Compound; System; Method; Computed bandgap [eV]; experimental value
zinc-blende InN (110); 3.6 Å thick film; HSE06; 2.0; bulk InN (zincblende, F-43m): band gap 0.61 eV (direct)